La2AgCuSi2 [P-6m2, #187], (11-20)-oriented surface, 8.5 Å film by RPBE (remark: doubtful: it includes the strain energy of another functional's geometry) -> surface energy per unit area 1.13 J m-2